## B1 yttrium mononitride, Si on the N site
r²SCAN with HSE06 band edges results
remark: further charges may be stable
(-1/0) level relative to the valence band maximum: 1.09 eV
(-1/0) level's depth below the conduction band minimum: 0.00 eV

## AgCuHgGeS4 [I-4], Li on Hg's site
HSE06 results
(-1/0) level relative to the valence band maximum: 0.04 eV
(-1/0) level's depth below the conduction band minimum: 0.99 eV

## baddeleyite (zirconium oxide), Ti on the Zr site
HSE06 results
(0/+1) level relative to the valence band maximum: 0.39 eV
(0/+1) level's depth below the conduction band minimum: 4.82 eV
(-1/0) level relative to the valence band maximum: 3.71 eV
(-1/0) level's depth below the conduction band minimum: 1.50 eV
(-2/-1) level relative to the valence band maximum: 5.11 eV
(-2/-1) level's depth below the conduction band minimum: 0.10 eV

## monoclinic hafnium dioxide, La on the Hf site complexed with Al on the Hf site
PBE0 results
remark: the host may rearrange around Al_Hf–La_Hf(0)
(-2/0) level relative to the valence band maximum: 2.02 eV

## Ag3Sn2Ge3P6 [I-43m, No. 217], C on the P site
DD-RSH-CAM results
(-1/0) level relative to the valence band maximum: 0.02 eV
(-1/0) level's depth below the conduction band minimum: 0.38 eV

## YVO4 (yttrium orthovanadate) [Cmcm, No. 63], Mg on the Y site
DD-RSH-CAM results
(0/+1) level relative to the valence band maximum: 2.13 eV
(0/+1) level's depth below the conduction band minimum: 4.68 eV
(-1/0) level relative to the valence band maximum: 2.23 eV
(-1/0) level's depth below the conduction band minimum: 4.58 eV

## zinc-blende boron arsenide, Si on the B site complexed with As on the B site
HSE06 results
(-1/0) level relative to the valence band maximum: 1.58 eV
(-1/0) level's depth below the conduction band minimum: 0.24 eV

## wurtzite gallium(III) nitride [P63mc, No. 186], H interstitial complexed with Sn on the Ga site
r2SCAN results
(0/+2) level relative to the valence band maximum: 1.49 eV